First-principles data

rev-vdW-DF2 run on bond cleavage in H₂O* yielding OH* and H* on the (0001) facet of Ru after preadsorption of 1.9 C5H4Et per nm², simulation cell of 1.59 nm² in the surface plane (remark: this method missed its lab check on clean surfaces' barriers) finished: activation energy from the adsorbed reactant = 0.59 eV, transition-state energy relative to the separately adsorbed products = 1.14 eV
harmonic transition-state theory on rev-vdW-DF2 run on AlFI₃(ads) → AlFI₂(ads) + I(ads) on Al-terminated γ-TiAl(110) (remark: this method missed its lab check on barriers) finished: log10 of the forward rate constant in s⁻¹ at 200 °C = 7.5, log10 of the forward rate constant in s⁻¹ at 300 °C = 8.4, log10 of the forward rate constant in s⁻¹ at 400 °C = 9.0, log10 of the backward rate constant in site⁻¹ s⁻¹ at 300 °C and unit coverages = 2.4
HSE06 (relaxed in HSE06) run on chlorine substituting for oxygen in amorphous indium gallium zinc oxide (In:Ga:Zn = 1:2:1), first shell of the O site before the defect is introduced: Ga at 1.85 Å, Zn at 1.94 Å, In at 2.27 Å (remark: a learned potential made the glass; not checked against measurements; one site in one model) finished: O-vacancy filling reaction energy vs. ½Cl₂ (q_empty = 0, q_filled = +1, EF at CBM, favorable below zero) = -2.11 eV, O-vacancy filling reaction energy vs. ½Cl₂ (q_empty = +2, q_filled = +1, EF at CBM, favorable below zero) = -3.35 eV
transition-state theory on r2SCAN+rVV10 run on bare Cu(111), reaction Et2S → C4H9S* + H* (by C-H scission; Et2S = diethyl sulfide), 0.88 nm² cell, gas at 10 Pa (remark: this method missed its lab check on sticking probabilities) finished: Arrhenius activation energy at 250 °C, relative to the adsorbed state = 1.21 eV, log10(A / s⁻¹) for the reaction from the adsorbed state at 250 °C = 12.8, log10[k(250 °C)/s⁻¹] for the adsorbed precursor state reacting = 1.2, common logarithm of the rate coefficient for the reverse process (per second) at 250 °C = 5.7, log10 of the reactive uptake coefficient at 250 °C = -4.1